formula & case & functional & remark & mean Mo-H bond length between added atoms and the substrate [Å] \\
\hline
H-adsorbed bcc Mo(100), 1 H atom per simulation cell & 159 Å² surface supercell & r²SCAN & the bare face reconstructs in this cell & 1.92 \\